Task: estimate the transition-state theory on HSE06-D3(BJ)//r²SCAN+rVV10 with a ωB97M-V cluster correction result for the reaction O-SiH3* + tBuOH → O-SiH2(OtBu)* + H2 (co-reactant's ligand exchange; following O-H* + SiH3(NiPr2) → O-SiH3* + HNiPr2; the grafted Si is bonded to one O of the surface) on hydroxylated α-cristobalite SiO2(101) (single silanols, 4.9 OH/nm²) (1.63 nm² cell) (remark: r2SCAN+rVV10 missed its lab check on barriers; a higher saddle may lie on the way).
Answer: log10 of the rate constant (s⁻¹) for reaction from the adsorbed state at 100 °C -11.0, log10 of the rate constant (s⁻¹) for reaction from the adsorbed state at 200 °C -6.3, log10 of the rate constant (s⁻¹) for reaction from the adsorbed state at 300 °C -3.3 and log10 of the rate constant (s⁻¹) for reaction from the adsorbed state at 400 °C -1.2

Task: estimate the transition-state theory on rev-vdW-DF2//r²SCAN+rVV10 result for the etch step (*N)2(*NH)Si(NH2) + HF(g) + NH3(g) → (*N)2(*NH)SiF + NH3(g) + NH3(g) (HF replacing NH2, with NH3 as the proton's relay) on amorphous Si3N4 with NH2 and NH surface densities of 4.3 and 4.3 nm⁻² (at the Si that starts bonded to N at 1.71, N at 1.71, N at 1.81 and N at 1.85 Å, whose 1.71 Å bond breaks, 1.16 nm² cell) (remark: r2SCAN+rVV10 missed its lab check on barriers; a proton is already shared or passed in the adsorbed state; its edge-sharing tetrahedra may be unusually reactive; one patch of a glass that a learned potential made; one site of one small amorphous model; the surface is metastable, as it has a lower form).
Answer: log10 of the rate constant in s⁻¹ for reaction from the adsorbed state at 25 °C -6.0, log10 of the rate constant in s⁻¹ for reaction from the adsorbed state at 250 °C 2.4 and log10 of the rate constant in s⁻¹ for reaction from the adsorbed state at 600 °C 7.0